When Ru ad-cluster of 5 atoms on Ti(0001) (lowest total energy among the structures sampled, no cluster-surface reaction) is calculated with PBEsol (remark: the same calculation in r2SCAN+rVV10 missed its lab check; a larger cell may hold a lower, longer shape; the program warned about an electronic state; the slab's magnetism may be an artefact), the E/atom above the bulk metal is -0.12 eV, the binding energy per atom relative to free atoms (positive = bound) is 7.89 eV and the ΔE of fission into supported clusters of size 3 and 2 is 0.01 eV.